First-principles data

hybrid DFT (HSE06) gives a (10-11) film of MgAg3Ga3 (thickness t ≈ 13 Å (ordered-cell indices), Li substitution at the outermost Ag sites) a calculated band gap of 0.00 eV.

DFT (r2SCAN) predicts that Va_Ag× in Co2AuAgSn4 [P2/m, No. 10] (32-atom supercell) has a mean outward shift of the defect site's first shell of neighbours of -0.052 Å and a largest shift of a host atom of 0.098 Å.

MEAM (force field) predicts that MnFe3Ni6 [P2_1/m, No. 11] has a volume of 11.4 Å³ per atom.

hybrid DFT (HSE06) predicts that TaNb2Mo3 [Pmma, No. 51] has a calculated band gap of 0.00 eV.

DFT (PBEsol) predicts that the (10-10) surface of Nb3W2Mo4 [P-3m1] (7.8 Å film) has a calculated band gap of 0.00 eV.

hybrid DFT (HSE06) gives Ti3Si [Pm-3n] a density of states within about 0.4 eV of the Fermi level of 1.078 states/eV per atom.

HISS predicts that the (100) facet of AgPbSeF [P4/nmm, No. 129] (12.3 Å thick film) has an electron affinity of 3.08 eV.

r²SCAN+D3(BJ)-ATM predicts that Ge_Cu in delafossite copper aluminum oxide [R-3m, No. 166] (1/7 substitution) has a substitution energy of 1.22 eV.

DFT (PBEsol) gives the (11-20) facet of HfAgZn [P-6m2, No. 187] (4.5 Å thick film) a work function of 4.38 eV.

hybrid DFT (HSE06) gives the (010) facet of Zr2NiSi2 [C2/m, No. 12] (5.8 Å thick film) a density of states within about 0.2 eV of the Fermi level of 0.557 states/eV per atom.

AK13 gives Co_Se× in CoPSe (cobalt phosphoselenide) [P2_13, No. 198] (48-atom supercell) a net spin moment of the cell of 0.999 μB and a largest spin moment on one atom of 1.769 μB.

GAM gives Sn_Sb (site 5 of 5) in Ga7As2Sb5 [Cm, No. 8] (1/15 substitution) (remark: doubtful: it includes the strain energy of another functional's geometry) a substitution energy of 0.90 eV.

DFT (r2SCAN) gives InAl2GaAs2Sb2 [Cm] a longitudinal speed of sound in a polycrystal of 4.656 km/s, a transverse speed of sound in a polycrystal of 2.647 km/s and an elastic Debye temperature of 291.0 K.

DFT (r2SCAN) gives the (100) facet of La4InTe3 [I4/mmm, No. 139] (12.8 Å thick film) a surface energy of 0.52 J/m².

rVV10 predicts that HfZrVTe4Se2 [P1] has a volume of 28.1 Å³ per atom.

DFT (PBEsol) predicts that a neutral O vacancy (next to 3 Cr and 1 Mn) in Mn2Cr3FeO8 [R-3m] (28-atom cell, from the pure elements) (remark: doubtful) has a formation energy of 4.86 eV.